Simulation summary

Crystal  Symmetry  Theory  Result
LiNb2B6 (lithium niobium boride)  #191  DFT-r2SCAN  bulk modulus B 244 GPa
CsAsTe  I-4  r2SCAN+rVV10  density ρ 3.97 g/cm^3; formation energy ΔEcp relative to the most competing phases 119 meV per atom; energy of cohesion 2.75 eV atom⁻¹
MoAsO4  #33  r2SCAN+U  net spin moment 0.00 μB per atom
SrHfSnS5  Pbam  PET-MAD, harmonic, on a structure that the potential relaxed and DFT didn't  lowest Γ-point optical phonon frequency from a machine-learned potential (negative if imaginary) 48 cm^-1; MLIP highest zone-center phonon frequency without the non-analytical correction 396 cm^-1; MLIP-predicted frequency of the softest cell-doubling mode (negative for an unstable mode) 22 cm^-1; largest imaginary phonon frequency from a machine-learning potential (given as negative, 0 if none) 0 cm^-1; highest phonon wavenumber calculated with a machine-learning force field 397 cm^-1; ⟨ωph⟩ (ML potential) 190 cm^-1